Simulation summary

We ran DD-RSH-CAM on the ruthenium interstitial in As1 Ga1 (remark: a lower state may be missing; this method missed its lab check on levels) and found that its zero phonon line (electron capture at charge +1) is 1.06 eV, its relaxation energy (electron capture at charge +1) is 0.22 eV, its mean phonon energy (electron capture at charge +1) is 20 meV, its lower bound on the Huang Rhys factor (electron capture at charge +1) is 10.7, its classical barrier to nonradiative capture (electron capture at charge +1) is 0.83 eV and its emission peak if radiative (electron capture at charge +1) is 0.85 eV.
We ran r2SCAN with HSE06 band edges on the boron interstitial in 4H-SiC (remark: a lower state may be missing) and found that its zero phonon line (electron capture at charge +2) is 1.58 eV, its relaxation energy (electron capture at charge +2) is 0.50 eV, its mean phonon energy (electron capture at charge +2) is 70 meV, its lower bound on the Huang Rhys factor (electron capture at charge +2) is 7.1, its classical barrier to nonradiative capture (electron capture at charge +2) is 0.60 eV and its emission width at 300 K (electron capture at charge +2) is 0.47 eV.
When Cu on Hf's site in HfZrO4 (P-1) (an ordered alloy) is calculated with r2SCAN with HSE06 band edges (remark: this method missed its lab check on levels), the zero phonon line (electron capture at charge -1) is 3.47 eV, the relaxation energy (electron capture at charge -1) is 0.94 eV, the mean phonon energy (electron capture at charge -1) is 52 meV, the classical barrier to nonradiative capture (electron capture at charge -1) is 1.71 eV and the emission width at 300 K (electron capture at charge -1) is 0.59 eV.
When a substitutional ruthenium impurity at the boron site in zinc-blende BP is calculated with r2SCAN with HSE06 band edges, the zero phonon line (hole capture at charge 0) is 1.27 eV, the relaxation energy (hole capture at charge 0) is 0.28 eV, the mean phonon energy (hole capture at charge 0) is 42 meV, the lower bound on the Huang Rhys factor (hole capture at charge 0) is 6.7, the classical barrier to nonradiative capture (hole capture at charge 0) is 0.85 eV and the emission width at 300 K (hole capture at charge 0) is 0.31 eV.
We ran r2SCAN with HSE06 band edges on a substitutional silicon impurity at the oxygen site in rutile SnO₂ (remark: an unsure finite-size correction) and found that its zero phonon line (hole capture at charge +5) is 1.65 eV, its relaxation energy (hole capture at charge +5) is 0.92 eV, its mean phonon energy (hole capture at charge +5) is 47 meV, its lower bound on the Huang Rhys factor (hole capture at charge +5) is 19.5, its classical barrier to nonradiative capture (hole capture at charge +5) is 0.15 eV and its emission width at 300 K (hole capture at charge +5) is 0.58 eV.
We ran HSE on a substitutional cobalt impurity at the aluminum site in Al3 N4 Y1 (Cm, monoclinic) (an ordered alloy, on the 2a site with 4 N neighbours at a mean 1.96 Å) (remark: this method missed its lab check on levels) and found that its zero phonon line (electron capture at charge 0) is 2.43 eV, its relaxation energy (electron capture at charge 0) is 0.68 eV, its mean phonon energy (electron capture at charge 0) is 76 meV, its lower bound on the Huang Rhys factor (electron capture at charge 0) is 8.9, its classical barrier to nonradiative capture (electron capture at charge 0) is 1.13 eV and its emission peak if radiative (electron capture at charge 0) is 1.75 eV.
We ran HSE on a substitutional molybdenum impurity at the germanium site in tetragonal GeO₂ and found that its zero phonon line (hole capture at charge 0) is 2.45 eV, its relaxation energy (hole capture at charge 0) is 0.82 eV, its mean phonon energy (hole capture at charge 0) is 94 meV, its lower bound on the Huang Rhys factor (hole capture at charge 0) is 8.7, its classical barrier to nonradiative capture (hole capture at charge 0) is 0.81 eV and its emission peak if radiative (hole capture at charge 0) is 1.63 eV.
When a substitutional iron impurity at the silicon site in quartz (SiO₂) (P3₂21, trigonal) is calculated with r2SCAN with HSE06 band edges (remark: this method missed its lab check on levels), the zero phonon line (electron capture at charge 0) is 4.88 eV, the relaxation energy (electron capture at charge 0) is 1.22 eV, the mean phonon energy (electron capture at charge 0) is 103 meV, the lower bound on the Huang Rhys factor (electron capture at charge 0) is 11.8, the classical barrier to nonradiative capture (electron capture at charge 0) is 2.75 eV and the emission width at 300 K (electron capture at charge 0) is 0.85 eV.
We ran r2SCAN+rVV10 with HSE06 band edges on a substitutional strontium impurity at the tungsten site in 2H-WSe₂ (P6₃/mmc, hexagonal) (remark: not converged with the cell's size) and found that its zero phonon line (hole capture at charge -2) is 1.04 eV, its relaxation energy (hole capture at charge -2) is 0.02 eV and its emission width at 300 K (hole capture at charge -2) is 0.08 eV.
We ran r2SCAN with HSE06 band edges on a substitutional chromium impurity at the aluminum site in CuAu-ordered GaAlAs₂ (an ordered alloy) (remark: this method missed its lab check on levels) and found that its zero phonon line (hole capture at charge -1) is 1.05 eV, its relaxation energy (hole capture at charge -1) is 0.14 eV, its mean phonon energy (hole capture at charge -1) is 22 meV, its lower bound on the Huang Rhys factor (hole capture at charge -1) is 6.1, its classical barrier to nonradiative capture (hole capture at charge -1) is 1.53 eV and its emission width at 300 K (hole capture at charge -1) is 0.20 eV.
We ran HSE on the nitrogen interstitial in Ga1 P1 (remark: a lower state may be missing; this method missed its lab check on levels) and found that its zero phonon line (hole capture at charge -1) is 1.44 eV, its relaxation energy (hole capture at charge -1) is 0.40 eV, its mean phonon energy (hole capture at charge -1) is 29 meV, its classical barrier to nonradiative capture (hole capture at charge -1) is 0.69 eV, its emission peak if radiative (hole capture at charge -1) is 1.05 eV and its emission width at 300 K (hole capture at charge -1) is 0.35 eV.
When a substitutional sodium impurity at the aluminum site in zinc-blende AlP is calculated with HSE, the zero phonon line (electron capture at charge -1) is 1.12 eV, the relaxation energy (electron capture at charge -1) is 0.30 eV, the mean phonon energy (electron capture at charge -1) is 40 meV, the lower bound on the Huang Rhys factor (electron capture at charge -1) is 7.5, the classical barrier to nonradiative capture (electron capture at charge -1) is 0.57 eV and the emission peak if radiative (electron capture at charge -1) is 0.82 eV.
When a substitutional magnesium impurity at the yttrium site in cubic Y₂O₃ (on the 24d site with 6 O neighbours at a mean 2.28 Å) is calculated with r2SCAN with HSE06 band edges + a polaron self-interaction correction (remark: a charge may not be stable; this method missed its lab check on levels), the zero phonon line (electron capture at charge 0) is 4.32 eV, the relaxation energy (electron capture at charge 0) is 1.11 eV, the mean phonon energy (electron capture at charge 0) is 49 meV, the lower bound on the Huang Rhys factor (electron capture at charge 0) is 22.5, the classical barrier to nonradiative capture (electron capture at charge 0) is 2.33 eV and the emission width at 300 K (electron capture at charge 0) is 0.64 eV.
When Zr on Dy's site in Dy2O3 (Ia-3) (on the 8a site with 6 O neighbours at a mean 2.28 Å) is calculated with r2SCAN with HSE06 band edges + a polaron self-interaction correction (remark: this method missed its lab check on levels), the zero phonon line (hole capture at charge 0) is 4.50 eV, the relaxation energy (hole capture at charge 0) is 1.02 eV, the mean phonon energy (hole capture at charge 0) is 61 meV, the lower bound on the Huang Rhys factor (hole capture at charge 0) is 16.6, the classical barrier to nonradiative capture (hole capture at charge 0) is 2.96 eV and the emission width at 300 K (hole capture at charge 0) is 0.65 eV.
We ran HSE on a substitutional oxygen impurity at the fluorine site in tetragonal MgF₂ (remark: not checked against measurements) and found that its zero phonon line (hole capture at charge -1) is 5.18 eV, its relaxation energy (hole capture at charge -1) is 1.82 eV, its mean phonon energy (hole capture at charge -1) is 63 meV, its lower bound on the Huang Rhys factor (hole capture at charge -1) is 28.7, its classical barrier to nonradiative capture (hole capture at charge -1) is 1.56 eV and its emission peak if radiative (hole capture at charge -1) is 3.36 eV.
We ran r2SCAN+rVV10 with HSE06 band edges on Sn on Se's site in monoclinic As2Se3 (P21/c) (on the 4e site with 2 As neighbours at a mean 2.41 Å) (remark: a charge may not be stable) and found that its zero phonon line (electron capture at charge +1) is 1.25 eV, its relaxation energy (electron capture at charge +1) is 0.18 eV, its mean phonon energy (electron capture at charge +1) is 16 meV, its lower bound on the Huang Rhys factor (electron capture at charge +1) is 11.0, its classical barrier to nonradiative capture (electron capture at charge +1) is 1.61 eV and its emission width at 300 K (electron capture at charge +1) is 0.23 eV.